When the (130) face of BaMgO2 (barium magnesium oxide) [Cmcm] is calculated with r²SCAN, the surface energy is 0.8 J/m².
When the (21-31) face of ErCo3Si2 (erbium cobalt silicide) [P63/mmc] (spin-unpolarized) is calculated with r²SCAN, the surface energy is 2.5 J/m².
When the (311) face of Ga8BiAs7 (gallium bismuth arsenide) [F-43m] is calculated with r²SCAN, the surface energy is 0.7 J/m².
We ran r²SCAN on the (103) face of Nb3Ni2Si (niobium nickel silicide) [Imma] (spin-unpolarized) and found that its surface energy is 2.6 J/m².